{"compound": "BeGa₂Se₄", "space_group": "Pmn2₁", "system": "(010) surface", "method": "r2SCAN+rVV10", "ionization potential (IP) [eV]": 6.0}
{"compound": "Y₅TaWO₁₂", "space_group": "P1̄", "system": "(021̄) surface", "method": "r2SCAN", "ionization potential (IP) [eV]": 3.4}
{"compound": "ZnBeTeSe", "space_group": "R3m", "system": "(112̄0) surface", "method": "r2SCAN+rVV10", "ionization potential (IP) [eV]": 5.7}
{"compound": "Au₂SiS₃", "space_group": "Fmmm", "system": "(010) surface", "method": "r2SCAN+rVV10", "ionization potential (IP) [eV]": 5.9}
{"compound": "Cu₃Ge₂Ta₂O₁₂", "space_group": "Pn3̄", "system": "(100) surface", "method": "r2SCAN+U", "ionization potential (IP) [eV]": 7.8}
{"compound": "Cu(NO3)2", "space_group": "Cmc21", "system": "(010) surface", "method": "r2SCAN+U+rVV10", "ionization potential (IP) [eV]": 7.9}
{"compound": "GeTe (germanium(II) telluride)", "space_group": "Pnma", "system": "(100) surface", "method": "r2SCAN+rVV10", "ionization potential (IP) [eV]": 4.5}
{"compound": "Rb2PtI6", "space_group": "Fm-3m", "system": "(111) surface", "method": "r2SCAN", "ionization potential (IP) [eV]": 5.7}
{"compound": "orthorhombic mercury oxide", "system": "(010) surface", "method": "r2SCAN+rVV10", "ionization potential (IP) [eV]": 5.9}
{"compound": "WMoTe₄", "space_group": "Pmmn", "system": "(010) surface", "method": "r2SCAN+rVV10", "ionization potential (IP) [eV]": 5.0}
{"compound": "Co₄Sc₃Cr₂V₃O₁₆", "space_group": "P2₁", "system": "(001) surface", "method": "r2SCAN", "ionization potential (IP) [eV]": 3.9}
{"compound": "SnIrBr₅", "space_group": "P2₁", "system": "(101̄) surface", "method": "r2SCAN", "ionization potential (IP) [eV]": 6.4}
{"compound": "Pm2Ti2O7", "space_group": "Fd-3m", "system": "(110) surface", "method": "r2SCAN", "remark": "4f levels left out", "ionization potential (IP) [eV]": 5.8}
{"compound": "MgZnAl₂As₂Te₂", "space_group": "P4̄2₁m", "system": "(001) surface", "method": "r2SCAN", "ionization potential (IP) [eV]": 5.6}
{"compound": "LaCuOS (lanthanum copper oxysulfide)", "space_group": "P4/nmm", "system": "(102) surface", "method": "r2SCAN", "ionization potential (IP) [eV]": 3.6}
{"compound": "AcInO₃", "space_group": "Pnma", "system": "(121) surface", "method": "r2SCAN", "ionization potential (IP) [eV]": 5.8}
{"compound": "Ra(NO3)2", "space_group": "P-1", "system": "(011) surface", "method": "r2SCAN+rVV10", "ionization potential (IP) [eV]": 7.0}
{"compound": "Na₆Th₇GeF₃₀", "space_group": "R3̄", "system": "(112̄0) surface", "method": "r2SCAN", "ionization potential (IP) [eV]": 4.5}
{"compound": "Be₂ReO(OH)N₂", "space_group": "Pmn2₁", "system": "(010) surface", "method": "r2SCAN+rVV10", "ionization potential (IP) [eV]": 3.6}
{"compound": "Sr2Ca3O(O2)4", "space_group": "C2/m", "system": "(103) surface", "method": "r2SCAN", "ionization potential (IP) [eV]": 4.9}
{"compound": "Mg₂BeZn₃P₄", "space_group": "P3̄m1", "system": "(0001) surface", "method": "r2SCAN", "ionization potential (IP) [eV]": 4.6}
{"compound": "AgB₃O₅", "space_group": "Pna2₁", "system": "(210) surface", "method": "r2SCAN", "ionization potential (IP) [eV]": 6.1}
{"compound": "BeSiAs₂", "space_group": "Pna2₁", "system": "(110) surface", "method": "r2SCAN", "ionization potential (IP) [eV]": 5.2}
{"compound": "BiScTeO6", "space_group": "P-31c", "system": "(0001) surface", "method": "r2SCAN", "ionization potential (IP) [eV]": 5.8}
{"compound": "Ba₂AgAsSe", "space_group": "P6₃/mmc", "system": "(101̄4) surface", "method": "r2SCAN+rVV10", "ionization potential (IP) [eV]": 3.2}
{"compound": "Nb3F7", "space_group": "Cmce", "system": "(010) surface", "method": "r2SCAN+rVV10", "ionization potential (IP) [eV]": 4.6}
{"compound": "CaRuO₄", "space_group": "Pbcn", "system": "(111) surface", "method": "r2SCAN+rVV10", "ionization potential (IP) [eV]": 5.9}
{"compound": "Cs₃TiS₃", "space_group": "C2/m", "system": "(111̄) surface", "method": "r2SCAN", "ionization potential (IP) [eV]": 1.1}
{"compound": "CuZn₂₆O₂₇", "space_group": "I4/mmm", "system": "(110) surface", "method": "r2SCAN", "ionization potential (IP) [eV]": 5.0}
{"compound": "SrPd3O6", "space_group": "Cmmm", "system": "(021) surface", "method": "r2SCAN", "ionization potential (IP) [eV]": 4.9}
{"compound": "KYO2", "space_group": "R-3m", "system": "(10-14) surface", "method": "r2SCAN", "ionization potential (IP) [eV]": 4.1}
{"compound": "V₅S₈ (pentavanadium octasulfide)", "space_group": "C2/m", "system": "(110) surface", "method": "r2SCAN", "ionization potential (IP) [eV]": 5.5}